When Rb4MoS4 (P-43m, #215) (+3.6% shear strain between [110] and [001]) is calculated with PBEsol, the net magnetic moment μ is 0.2 μB/atom. In experiments on MnFeCoNi (fcc, Fm-3m) at ambient pressure, the saturation moment per atom is 0.19 μB (as-cast, not at 0 K). We ran LDA on MnFeCoNi (I-4m2, #119) (at 3 GPa) and found that its net magnetic moment μ is 0.8 μB/atom. When L12 TiCo3 (Pm-3m) (+1.5% biaxial strain in the (110) plane) is calculated with PBEsol, the net magnetic moment μ is 0.7 μB/atom. When Co5AlCu (I4mm, #107) is calculated with PBEsol, the net magnetic moment μ is 0.9 μB/atom. When FeCo3Pd3 (Imm2) (at 8 GPa) is calculated with PBEsol, the net magnetic moment μ is 1.3 μB/atom. We ran mBEEF on TaNi3 (Pm-3m) (on the lattice of TaRh3) and found that its net magnetic moment μ is 0.3 μB/atom. When Co2NiCu (P2_1/m, #11) is calculated with HSE06 (remark: doubtful: the run may have ended in a false, metastable or unconverged electronic or spin state), the net magnetic moment μ is 1.2 μB/atom. We ran LDA on copper manganite (Fd-3m, #227) (spins tetrahedral) and found that its net magnetic moment μ is 0.0 μB/atom.